Calculations on the reaction Al(CH3CH(CH2)CH3)I* → AlI* + CH3CH(CH2)CH3* on Al/Cu-terminated θ-CuAl2(101) with r²SCAN+rVV10//rev-vdW-DF2 (remark: the same calculation in rev-vdW-DF2 missed its lab check) yield an activation barrier relative to the adsorbed reactant of 0.75 eV.

With r²SCAN molecular dynamics, we obtain for the recoil ejection of AlF from the surface of (110)-oriented aluminum with 13.3 × 10¹⁴ fluorine atoms/cm² added to its bare surface (whole AlF group kicked away from the surface along its normal, ligands shared with neighbours included, 1 Al-Al, 5 Al-F and 1 F-Al surface bonds, Al 2.37 Å below the topmost atom, 0.90 nm² slab cell at 0 K, single trajectory, 12.36 eV recoil) a perpendicular kinetic energy E_⊥ of AlF at 103 fs of 0.82 eV and a perpendicular kinetic energy E_⊥ of AlF at 129.15 fs of 0.75 eV.

Calculations on interstitial titanium in luzonite-type AlGa₃As₄ (ordered alloy, elemental reference states for all atomic chemical potentials) with rev-vdW-DF2 with HSE06 band edges (remark: a lower state may be missing; not checked against measurements) yield a ΔH_f (E_F = E_VBM + E_g/2) of 1.72 eV and a defect charge state q (E_F at midgap) of 1 e.

With r²SCAN+rVV10, we obtain for the reaction O-H* + O-Mn(iPr-amd)* → (O)2Mn* + HiPr-amd (later ligand exchange; following O-H* + Mn(iPr-amd)2 → O-Mn(iPr-amd)* + HiPr-amd; the grafted Mn is bonded to one O and one OH of the surface; iPr-amd = N,N'-diisopropylacetamidinato) on amorphous SiO₂ surface with an OH density of 4.1 nm⁻² (1.45 nm² surface cell) (remark: one patch of a glass that a learned potential made) a Bader charge of the reacting O atom at the transition state of -1.52 e, a Bader charge of the reacting H atom at the transition state of 0.61 e and a Bader charge of the reacting Mn atom at the transition state of 1.44 e.